First-principles data

compound & space group & system & functional & remark & ballistic electrical conductance per unit transverse length [G₀/nm] & area-specific ballistic conductance G$_{bal}$/A [×10¹⁵ S/m²] & area-normalized ballistic conductance relative to bulk & σ/σ$_{bulk}$ in the constant relaxation time approximation with τ = τ$_{bulk}$ \\
\hline
Nb$_{3}$Al & #223 & free-standing (100) slab, 1.76 nm thick,, 13 atomic layers, both faces Al/Nb-terminated, 300 K, current along the less conductive in-plane <100> axis & RPBE on rescaled r²SCAN geometries & not checked against measurements; functionals differ widely on its moments & 9.54 & 0.418 & 0.435 & 0.265 \\
NbAs & #109 & free-standing (100) slab, 0.69 nm thick,, 4 atomic layers, with 2.4 F atoms/nm² adsorbed in an ordered layer on the top face, 300 K, current along [010] & r2SCAN meta-GGA & not checked against measurements; a slightly lower magnetic state may exist & 2.85 & 0.318 & 6.31 & 2.92 \\